DFT results

TaHfSe4 (space group C2/m), 2D form, 2-layer slab by DFT (PBE) (remark: doubtful) => electronic density of states near the Fermi level (within about 0.2 eV) 0.377 states/eV per atom
Ta3CN2(010) (space group Amm2), slab thickness = 4.6 Å by rev-vdW-DF2 => electronic density of states near the Fermi level (within about 0.2 eV) 0.991 states/eV per atom
ZrHf2CN2(110) (space group I4mm), slab thickness = 9.1 Å by DFT (PBEsol) => electronic density of states near the Fermi level (within about 0.2 eV) 0.203 states/eV per atom
tetragonal WSi2(110), slab thickness = 13.7 Å by PW91 => electronic density of states near the Fermi level (within about 0.2 eV) 0.468 states/eV per atom
AgW3(010) (space group Cmmm), slab thickness = 6.6 Å by DFT (PBE) => electronic density of states near the Fermi level (within about 0.2 eV) 0.875 states/eV per atom
BiGaCu2(11-20) (space group P-6m2), slab thickness = 4.1 Å by DFT (PBEsol) (remark: doubtful) => electronic density of states near the Fermi level (within about 0.2 eV) 0.098 states/eV per atom
Nb2CN(001) (space group Pmmn), slab thickness = 12.5 Å by DFT (PBE) => electronic density of states near the Fermi level (within about 0.2 eV) 0.437 states/eV per atom
Ni3S2(0001) (space group R32), slab thickness = 7.0 Å by r2SCAN meta-GGA => electronic density of states near the Fermi level (within about 0.2 eV) 0.980 states/eV per atom
RhPt (space group R-3m), (11-20) surface, 6.8 Å film by DFT (PBEsol) => electronic density of states near the Fermi level (within about 0.2 eV) 1.876 states/eV per atom
AuPd2(001) (space group Cmcm), slab thickness = 9.9 Å by revPBE => electronic density of states near the Fermi level (within about 0.2 eV) 1.194 states/eV per atom
FeV, slab cut parallel to the (110) plane, roughly 10 Å in thickness, outermost V sites occupied by Al by DFT (PBE) => electronic density of states near the Fermi level (within about 0.2 eV) 0.579 states/eV per atom, spin polarization ratio near the Fermi energy -4.31 %, maximum atom-resolved spin moment 1.145 μ_B
α-WB(110), slab thickness = 6.7 Å by DFT (PBE) => electronic density of states near the Fermi level (within about 0.2 eV) 0.482 states/eV per atom